Simulation summary

strontium indium rhodium oxide Sr3InRhO6 (R-3c), Sn dopant on an In site, in the growth that favours it most
functional: r2SCAN with HSE06 band edges
defect formation energy of the +1 charge state for EF at the valence band edge: -1.19 eV
defect formation energy of the 0 charge state for EF at the valence band edge: 1.10 eV
defect formation energy of the -1 charge state for EF at the valence band edge: 4.13 eV

magnesium indium tin arsenide MgIn2SnAs4 (I-42m)
functional: r2SCAN+rVV10
energy above the ground-state hull: 0.0 meV per atom
E_coh per atom: 3.23 eV atom⁻¹
calculated density: 5.03 g/cm³
formation enthalpy with spin-orbit coupling: -0.381 eV atom⁻¹

Na2Sb4O7 (C2/c), Mg dopant on a Na site
functional: r2SCAN with HSE06 band edges
zero-phonon line for hole capture in charge state 0: 2.86 eV
relaxation energy for hole capture in charge state 0: 1.63 eV
average vibrational quantum for hole capture by a center of charge 0: 37 meV
S (Huang–Rhys, lower bound) for h⁺ capture at q = 0: 43.8
classical NMP hole-capture barrier (initial charge state 0): 0.23 eV
Eem (radiative h⁺ capture, initial charge 0): 1.22 eV

α-aluminum oxide (R-3c), defect pair of a Ga dopant on an Al site and a Zn dopant on an Al site
functional: r²SCAN
lowest total energy found for defects 3.85 Å apart minus that of the nearest pair in the -1 charge state: -0.02 eV

KBOF2 (P2_1/c), antisite O on the F sublattice, site 4e at 0.42 0.17 0.68
functional: r2SCAN with HSE06 band edges
remark: further charges may be stable
unpaired-electron count n_unp at a net charge of +1: 2
unpaired-electron count n_unp at a net charge of 0: 1
unpaired-electron count n_unp at a net charge of -1: 0.00

Ca3SbBO3 (P6_3/mmc), Si dopant on a B site
functional: r2SCAN with HSE06 band edges
PL FWHM (300 K, hole capture, initial charge -1): 0.52 eV

Ba2Zr7O16 (R-3), Nb on Zr's site, site 3a at 0 0 0
functional: r2SCAN with HSE06 band edges
unpaired-electron count n_unp at a net charge of +1: 0.00
unpaired-electron count n_unp at a net charge of 0: 1
unpaired-electron count n_unp at a net charge of -1: 2
unpaired-electron count n_unp at a net charge of -2: 3

Cu2ZnSi0.625Ge0.375S4 (Pmn2_1), random alloy
functional: HSE06
band gap from the valence band maximum to the conduction band edge near k = (0, 0, 0.4): 2.45 eV
band gap from the valence band maximum to the conduction band edge near k = (0, 0.5, 0.34): 2.50 eV

titanium nickel phosphide Ti3Ni4P4 (Pm), (100) surface, half a layer of Ti termination above Ni and 2 P and, on the other side, half a layer of Ti termination above Ni
functional: r²SCAN
surface energy γ̄ (mean of top and bottom surfaces): 1.71 J/m²
mean surface stress (fxx + fyy)/2 (tension positive): -0.5 N/m

double perovskite LiBa2OsO6(100) surface, half a layer of Ba termination above O
functional: r²SCAN
mean in-plane tensile surface stress: 1.0 N/m

intermetallic EuCu2Sn2(100) surface (C2/m), Sn termination above Cu and, on the other side, Eu termination above Sn
functional: r²SCAN
surface energy γ̄ (mean of top and bottom surfaces): 0.91 J/m²
mean surface stress (fxx + fyy)/2 (tension positive): -0.1 N/m

double perovskite Sr2CdWO6(010) surface (P2_1/c), O termination above O
functional: r²SCAN
vertical relaxation of surface oxygen (negative towards the centre of the slab): -0.17 Å

δ1-molybdenum mononitride, N vacancy diffusion, path: the easiest
functional: r2SCAN on a learned potential's paths
migration energy: 1.67 eV

magnesium tin nitride (I-42d), Mg monovacancy
functional: r2SCAN with HSE06 band edges
unpaired-electron count n_unp at a net charge of +3: 1
unpaired-electron count n_unp at a net charge of +2: 0.00
unpaired-electron count n_unp at a net charge of 0: 0.00
unpaired-electron count n_unp at a net charge of -1: 1
unpaired-electron count n_unp at a net charge of -2: 0.00

Sc6SeS5(10-1) surface (C2/m), Sc6SeS5 termination above Sc6SeS5
functional: r²SCAN
vertical relaxation of surface selenium (negative towards the centre of the slab): 0.30 Å

anti-bixbyite magnesium nitride, Cu dopant on a Mg site
functional: r2SCAN with HSE06 band edges
remark: further charges may be stable
unpaired-electron count n_unp at a net charge of +1: 2
unpaired-electron count n_unp at a net charge of 0: 1
unpaired-electron count n_unp at a net charge of -1: 0.00

Ag2CuPS4(001) surface (I-4), Cu (out of AgCu) termination above 2 S, from the bulk band edges
functional: r²SCAN
EA: 3.83 eV

tantalum platinum selenide Ta2Pt3Se8 (Pbam), As dopant on a Se site, site 4g at 0.03 0.84 0
functional: r2SCAN with HSE06 band edges
ε(+/0) − Ev: 0.23 eV
Ec − ε(+/0): 0.93 eV
ε(0/-) − Ev: 0.58 eV
Ec − ε(0/-): 0.58 eV

intermetallic YPdZn(100) surface (Pnma), Y termination above Zn
functional: r²SCAN
workfunction: 2.94 eV

β-strontium cyanamide (R-3m), Li dopant on a Sr site
functional: r2SCAN with HSE06 band edges
remark: further charges may be stable
no-phonon line energy for electron trapping by the defect in charge state 0: 3.10 eV
reorganisation energy λ for electron capture by a centre of charge 0: 0.82 eV
average vibrational quantum for electron capture by a centre of charge 0: 54 meV
lower bound on the Huang–Rhys factor S for electron capture in charge state 0: 15.4
classical electron capture barrier for charge state 0: 1.58 eV
emission maximum assuming radiative electron capture by a center of charge 0: 2.28 eV

cesium telluride Cs2Te3 (Cmc2_1), Cs monovacancy, site 4a at 0 0.08 0, in the growth that favours it most
functional: r2SCAN+rVV10 with HSE06 band edges
defect formation energy of the +2 charge state for EF at the valence band edge: 1.14 eV
defect formation energy of the +1 charge state for EF at the valence band edge: 0.94 eV
defect formation energy of the 0 charge state for EF at the valence band edge: 1.16 eV
defect formation energy of the -1 charge state for EF at the valence band edge: 1.57 eV

Ag2CdSiTe2Se2(113) surface (Fmm2), Ag termination above Se, from the bulk band edges
functional: r2SCAN+rVV10
valence band maximum below the vacuum level: 5.18 eV

bismuth cobalt selenide BiCoSe (P2_13), Bi monovacancy
functional: r2SCAN with HSE06 band edges
unpaired-electron count n_unp at a net charge of +3: 2

valentinite (antimony(III) oxide), S dopant on an O site, site 8e at 0.15 0.06 0.86, in the growth that favours it most
functional: r2SCAN with HSE06 band edges
remark: further charges may be stable
defect formation energy of the 0 charge state for EF at the valence band edge: 0.66 eV

intermetallic Sc4RuPt3(100) surface (P4/mmm), 4 Sc termination above RuPt3 and, on the other side, RuPt3 termination above 4 Sc
functional: r²SCAN
surface energy γ̄ (mean of top and bottom surfaces): 2.18 J/m²
mean surface stress (fxx + fyy)/2 (tension positive): 1.5 N/m

BaZnP2O7 (P-1), (010) surface, ending in O over O and O, from the bulk band edges
functional: HSE06
EA: 1.84 eV

Ag2Ga2SeS3 (C2), F on S's site, site 4c at 0.25 0.23 0.29
functional: r2SCAN with HSE06 band edges
ε(+/-) − Ev: 1.56 eV
Ec − ε(+/-): 0.47 eV

CaPt2 (P63/mmc), dilute Mg solute
functional: r²SCAN
remark: it replaces Pt; with a chemical potential of -0.75 eV for the replaced atom
dissolution energy from the elemental solute: -0.89 eV

ordered Hg0.75Cd0.25S (I-42m), Hg monovacancy, site 4d at 0 0.5 0.25, in the growth that favours it most
functional: r2SCAN+rVV10 with HSE06 band edges
remark: further charges may be stable
formation energy (EF = Eg/2): 1.53 eV

SnSeTe (Te fraction 0.625) (Pnma), random alloy
functional: r2SCAN+rVV10
average nearest-neighbor distance d(Sn–Se): 2.78 Å
average nearest-neighbor distance d(Sn–Te): 2.96 Å

bixbyite In2O3 (Ia-3), Mg on In's site
functional: r²SCAN
ε(0/-) − Ev: 0.22 eV

rhombohedral lanthanum gallate, O monovacancy
functional: r2SCAN with HSE06 band edges
PL FWHM (300 K, hole capture, initial charge +1): 0.62 eV